compound & case & theory & remark & change in Gibbs energy on reaction at 25 °C [kJ/mol] \\
\hline
the aqueous reaction HBr + Cd(OH)(SeH)(H2O)2 → CdBr(OH)(H2O)2 + SeH2 & undissociated molecules at 1 mol/L in pure water, no explicit solvent & r2SCAN-D4/SMD//B3LYP-D4 & checked against only a few measurements & -45.4 \\
aqueous-phase reaction of CH$_{3}$COOH with Si(OH)(NHSiH$_{3}$)$_{3}$ to form Si(OH)(NHSiH$_{3}$)$_{2}$(OC(O)(CH$_{3}$)) and SiH$_{3}$(NH$_{2}$) & 1 M in pure H2O, no dissociation, no explicit solvent waters & DLPNO-CCSD(T)/CBS//B3LYP-D4 plus ωB97M-V/SMD solvation & checked against only a few measurements & -15.6 \\